[PET-OMat-S (machine-learned potential)] MnFeGe2 [P6/mmm], -0.5% biaxial strain in the (0001) plane: ΔE vs. the undeformed cell = 0.773 meV atom⁻¹, average in-plane stress (σxx + σyy)/2 (tensile > 0) = -1.670 GPa
[GGA-PBE] Sb₄Se₃Te₃, two-dimensional structure, uniaxial strain of +1.5% parallel to the shortest primitive vector: ΔE vs. the undeformed cell = 1.256 meV atom⁻¹, 2D uniaxial stress σ (positive in tension) = 0.888 N/m
[PET-MAD-S 1.6 (machine-learned potential)] PtPdSi [F-43m], +1.5% uniaxial strain along [001]: ΔE vs. the undeformed cell = 1.205 meV atom⁻¹, uniaxial stress (tension positive) = 1.550 GPa
[GGA-PBE] Mg₂SnSiO₆ [R3], biaxial ε∥ = +1.5%, (101̄0) plane: ΔE vs. the undeformed cell = 3.949 meV atom⁻¹, average in-plane stress (σxx + σyy)/2 (tensile > 0) = 4.221 GPa
[Stillinger-Weber (force field)] zinc-blende GaN [F-43m], +2% biaxial strain in the (001) plane: ΔE vs. the undeformed cell = 9.131 meV atom⁻¹, average in-plane stress (σxx + σyy)/2 (tensile > 0) = 6.265 GPa
[GGA-PBE] brookite TiO2 [Pbca], +5.4% shear strain between [010] and [001]: ΔE vs. the undeformed cell = 6.916 meV atom⁻¹, tangential stress = 3.700 GPa
[PBE0] K₂PtC₂ [P3̄m1], (0001) in-plane biaxial strain of +2%, no out-of-plane cell relaxation (remark: doubtful: it includes the strain energy of another functional's geometry): ΔE vs. the undeformed cell = 3.713 meV atom⁻¹
[PET-OMat-S (machine-learned potential)] 24R-SiC, -0.75% [112̄0] uniaxial strain: ΔE vs. the undeformed cell = 0.818 meV atom⁻¹, uniaxial stress (tension positive) = -3.412 GPa
[GGA-PBE] ZrSi₂N₄ [Pm], +1% [100] uniaxial strain: ΔE vs. the undeformed cell = 0.484 meV atom⁻¹, uniaxial stress (tension positive) = 1.274 GPa
[GFN1-xTB (tight binding)] Al₅PAs₄ [I4̄], biaxial ε∥ = -1.5%, (001) plane: ΔE vs. the undeformed cell = 2.653 meV atom⁻¹, average in-plane stress (σxx + σyy)/2 (tensile > 0) = -1.343 GPa
[PET-OMat-S (machine-learned potential)] 10H-ZnS [P6₃mc], -1.5% [112̄0] uniaxial strain: ΔE vs. the undeformed cell = 1.282 meV atom⁻¹, uniaxial stress (tension positive) = -1.386 GPa
[MACE-MPA-0 (machine-learned potential)] MnS₂ [Fd3̄m], +1.5% [111] uniaxial strain, lateral dimensions fixed: ΔE vs. the undeformed cell = 1.197 meV atom⁻¹, uniaxial stress (tension positive) = 1.329 GPa
[GGA-PBE] cubic CsPbF3 [Pm-3m], -0.5% uniaxial strain along [111]: ΔE vs. the undeformed cell = 0.086 meV atom⁻¹, uniaxial stress (tension positive) = -0.156 GPa
[PET-MAD-S 1.6+D3(BJ) (machine-learned potential)] Bi₂Sb₂STe₅ [Pm], +4.5% [100] uniaxial strain: ΔE vs. the undeformed cell = 8.013 meV atom⁻¹, uniaxial stress (tension positive) = 1.744 GPa
[GGA-PBEsol] HfZr3O8 [P-4m2], +1.5% biaxial strain in the (001) plane: ΔE vs. the undeformed cell = 8.295 meV atom⁻¹, average in-plane stress (σxx + σyy)/2 (tensile > 0) = 8.283 GPa
[r²SCAN] TiRuIrAl [P4mm], biaxial ε∥ = +2.4%, (110) plane: ΔE vs. the undeformed cell = 20.55 meV atom⁻¹, average in-plane stress (σxx + σyy)/2 (tensile > 0) = 9.822 GPa
[PET-OMAD-S (machine-learned potential)] Ni₃Au₂Cd₃ [Pmmm], biaxial ε∥ = -0.8%, (001) plane: ΔE vs. the undeformed cell = 0.985 meV atom⁻¹, average in-plane stress (σxx + σyy)/2 (tensile > 0) = -1.359 GPa
[GGA-PBEsol] SnSi5 [Imm2], -3% biaxial strain in the (001) plane, other dimensions held: ΔE vs. the undeformed cell = 25.48 meV atom⁻¹, average in-plane stress (σxx + σyy)/2 (tensile > 0) = -6.403 GPa
[r²SCAN] Sn₄S₂SeTe [C2/m], biaxial ε∥ = +1%, (100) plane: ΔE vs. the undeformed cell = 1.193 meV atom⁻¹, average in-plane stress (σxx + σyy)/2 (tensile > 0) = 0.727 GPa
[PBE+D3(BJ)] Nb₂Mo₂S₅Se₃ [P3m1], (0001) in-plane biaxial strain of +2.4%, no out-of-plane cell relaxation: ΔE vs. the undeformed cell = 14.86 meV atom⁻¹, average in-plane stress (σxx + σyy)/2 (tensile > 0) = 5.271 GPa
[GFN1-xTB (tight binding)] Ga₂Al₂BP₅ [R3m], -3% [112̄0] uniaxial strain: ΔE vs. the undeformed cell = 5.649 meV atom⁻¹, uniaxial stress (tension positive) = -3.093 GPa
[GGA-PBE] FeNiB2 [Pmn21], -0.75% uniaxial strain along [100]: ΔE vs. the undeformed cell = 0.507 meV atom⁻¹, uniaxial stress (tension positive) = -1.640 GPa
[PET-OMat-S (machine-learned potential)] HfMoCN [P3m1], (0001) in-plane biaxial strain of -3%, no out-of-plane cell relaxation: ΔE vs. the undeformed cell = 47.31 meV atom⁻¹, average in-plane stress (σxx + σyy)/2 (tensile > 0) = -23.76 GPa
[PET-OMAD-S (machine-learned potential)] GaAlNAs [P3m1], biaxial ε∥ = -2%, (0001) plane: ΔE vs. the undeformed cell = 6.283 meV atom⁻¹, average in-plane stress (σxx + σyy)/2 (tensile > 0) = -3.375 GPa